Calculated properties

r2SCAN+rVV10 run on Ge2TeI2 (R-3m) finished: mean atomic volume = 31.7 Å3/atom